rhombohedral NaScS₂ [#166], -3% strain applied along the [112̄0] axis / PBEsol / total (electronic + ionic) dielectric constant 15.3
monoclinic TiS₂Br₂ [#12] / HSE06+D3 / theoretical minimum direct energy gap 2.025 eV